Computed values

Task: estimate the DFT-HSE06 result for Ba1 Ni1 Pb2 (space group Cmcm).
Answer: density of states within about 0.2 eV of the Fermi energy 0.511 states/eV per atom

Task: estimate the mBEEF result for CrB-type ScSi (space group Cmcm) (+1% (100) biaxial strain).
Answer: density of states within about 0.2 eV of the Fermi energy 0.500 states/eV per atom, average Fermi velocity 4.468 10⁵ m/s, strain energy 1.653 meV atom⁻¹ and half-trace of the in-plane stress tensor (compression negative) 1.851 GPa